First-principles data

hexagonal Zn2Th in P6/mmm by r2SCAN+rVV10 -> E_f -0.29 eV per atom
Hf2Cr3Ru in P63/mmc by PBE -> E_f -0.23 eV per atom
orthorhombic ordered Ta0.5Nb0.5MoAl6 in Pmmm by r2SCAN -> E_f -0.37 eV per atom
rhombohedral Ta8C5 in R-3m by WC (remark: doubtful: it includes the strain energy of another functional's geometry) -> E_f -0.64 eV per atom
ScAlO3 in R3c by LDA -> E_f -3.63 eV per atom
orthorhombic Ni4Co2PtMn in Pmm2 by r2SCAN (remark: doubtful: it includes the strain energy of another functional's geometry) -> E_f -0.08 eV per atom
trigonal ordered Sn0.5Si1.5GeC in P3m1 by SCAN (remark: doubtful: it includes the strain energy of another functional's geometry) -> E_f 0.39 eV per atom
rhombohedral Ni2CoFe2 in R-3m by MACE-MPA-0 (machine-learned potential) -> E_f 0.06 eV per atom
tetragonal MoCr3O12 in P4mm by PBEsol -> E_f -1.57 eV per atom
rhombohedral NiFe2CrTi4 in R3m by r2SCAN (remark: doubtful: it includes the strain energy of another functional's geometry) -> E_f -0.16 eV per atom
tetragonal LaLi3 in P4/mmm by SCAN -> E_f 0.27 eV per atom
trigonal ordered WS0.25Te1.75 in P3m1 by MACE-MPA-0 (machine-learned potential) (remark: doubtful: it includes the strain energy of another functional's geometry) -> E_f -0.16 eV per atom
monoclinic SnCO4 in P2_1 by PBE+D3 -> E_f -1.10 eV per atom
ZrSnSe2Te2 in P2/m by PBE+D3(BJ) -> E_f -0.63 eV per atom
rhombohedral PbSi6C7 in R3m by PBE -> E_f 0.11 eV per atom
trigonal MoV2TaCN3 in P3m1 by vdW-DF (remark: doubtful: it includes the strain energy of another functional's geometry) -> E_f -0.83 eV per atom
tetragonal HfGeSi2O8 in I-4m2 by PBE -> E_f -2.39 eV per atom
tetragonal SnMgO2 in P4mm by MACE-MPA-0+D3(BJ) (machine-learned potential) -> E_f -1.93 eV per atom
hexagonal IrRu3 in P-6m2 by PBEsol -> E_f -0.03 eV per atom
hexagonal Cu3Co in P6_3/mmc by SCAN (remark: doubtful: it includes the strain energy of another functional's geometry) -> E_f 0.22 eV per atom
tetragonal Bi4Au2YLa in P4mm by PBE -> E_f -0.57 eV per atom
In7AlP6Sb2 in Pm by PBEsol+D3 (remark: doubtful: it includes the strain energy of another functional's geometry) -> E_f -0.17 eV per atom
TaFe2 in Fd-3m by PBEsol -> E_f -0.25 eV per atom; vs experimental value: TaFe2 (P63/mmc): formation enthalpy = -57.8 kJ/mol
orthorhombic TaW2TiSi4 in Pmm2 by SevenNet-l3i5 (machine-learned potential) -> E_f -0.29 eV per atom
trigonal ordered MoSe0.75Te1.25 in P3m1 by rev-vdW-DF2 -> E_f -0.39 eV per atom
tetragonal PbSn2ZnO4 in I4mm by PBE -> E_f -1.25 eV per atom
monoclinic ordered AlTa0.5Nb0.5O4 in P2 by r2SCAN -> E_f -3.19 eV per atom
trigonal Al2Zr4CN in P-3m1 by PBE (remark: doubtful: it includes the strain energy of another functional's geometry) -> E_f -0.90 eV per atom
Ag6InSn in P4/mmm by PBE -> E_f -0.02 eV per atom
tetragonal Cu4LaLiGe4 in P4mm by MACE-MPA-0 (machine-learned potential) -> E_f -0.28 eV per atom
tetragonal InAgHf2 in P4mm by r2SCAN+SOC (remark: doubtful: it includes the strain energy of another functional's geometry) -> E_f -0.11 eV per atom
trigonal BiNbSrS6 in P312 by r2SCAN (remark: doubtful: it includes the strain energy of another functional's geometry) -> E_f -0.81 eV per atom